In-doped wurtzite GaN with In on 33.3% of cation sites, (0001) layer under equibiaxial strain of -1%, one Ga₃₂In₁₆N₄₈ special quasi-random cell, domain-wall-free polarity inversion through the h-BN-like layered structure by r²SCAN+rVV10 -> mean displacement of the anion sublattice relative to the cation sublattice 1.351 angstrom, effective anion charge averaged over the switching path -2.94 e
low quartz (silica), N substitutional on O, ground-state configuration in each charge state by HSE06 (remark: energies and stresses disagree on it; not checked against measurements) -> relaxation volume for q = -1, E_F at the VBM 3.9 Å3, relaxation volume in charge state -1 with the Fermi level at the conduction band minimum -12.9 Å3
amorphous phase of Al₂Lu, formed by rapid cooling of the melt by PBEsol (remark: a learned potential made the glass) -> density d 6.27 g/cm3, volume change from the Fd-3m crystal with as many atoms (uncertain by 0.5 points or more) 6.6 %
beta-gallium(III) oxide, B substitutional on Ga, boron relaxed away from the tetrahedral gallium site, charge-neutral by r2SCAN -> distance r(B–O) to the nearest O (counting atoms neighbouring B or its initial position) 1.39 angstrom, B–O stretching force constant for the nearest O among the neighbors of B and of its initial site 20.7 eV/Å², boron–oxygen separation (2nd–3rd closest O atoms neighbouring B or its initial position) 1.42 angstrom, B–O bond-stretching force constant k (2nd–3rd closest O among the neighbours of B and of its original site) 16.5 eV/Å², distance r(B–O) to the 4th nearest O (counting atoms neighbouring B or its site before relaxation) 2.53 angstrom, stretching constant k(B–O) for the 4th nearest O among atoms neighboring B or its starting site -2.8 eV/Å²
pristine tungsten (110) substrate, surface W atom (bonded to 10 W, and to 2 Si of the adsorbate; level with the adsorbate-free surface's top heavy atom) beside reacted Si2Cl6 (split into ClSi (on W), Cl2Si (on W) and 3 × Cl (on W)), at a coverage of 0.88/nm² by PBEsol ΔSCF on r²SCAN+rVV10 geometries (remark: its lab check passed, but had no case like this; other products may be lower) -> Fermi-referenced W 4f7/2 XPS binding energy calibrated to a single measured peak 30.98 eV, W 4f7/2 binding energy shift relative to the substrate peak -0.41 eV
Si(110) surface with all other surface sites capped by H, reaction SiH3* → SiH* + H2(g) (elimination from an adsorbed fragment; the group's H leaves with one of its own H atoms) at two bonded surface atoms (Ge-SiH3 and Ge-H), 1.25 nm² supercell by transition-state theory on ωB97M-V//r²SCAN+rVV10 with a CCSD(T) cluster correction (remark: not checked against measurements) -> decadic logarithm of the kinetic constant for passing over the barrier, k in s⁻¹, at 400 °C -3.3, decadic logarithm of the kinetic constant for passing over the barrier, k in s⁻¹, at 600 °C 0.6, decadic logarithm of the kinetic constant for passing over the barrier, k in s⁻¹, at 800 °C 3.0, decadic logarithm of the kinetic constant for passing over the barrier, k in s⁻¹, at 1000 °C 4.7
step in which adsorbed Al(C₂H₅)₂ and adsorbed NiCl₂ react to give adsorbed Al(C₂H₅)₂Cl and adsorbed NiCl on Al/Ni-terminated NiAl(110) by rev-vdW-DF2 (remark: this method missed its lab check; the saddle is only one stage's, and another may be higher; DFT didn't follow the whole path) -> activation energy E_a (reference: reactants adsorbed separately) 0.26 eV
rhombohedral ZnInGaO₄ (indium gallium zinc oxide) (R3m), Ta substitutional on In, ordered cell, defect charge +2 by PBEsol (partly with r²SCAN force constants) + T-matrix (remark: not checked against measurements; the defect's scattering is probably a little low; a weak resonance can come from the cell's size; the real, disordered material conducts heat much less well) -> phonon-scattering resonance frequency f_res 1.7 THz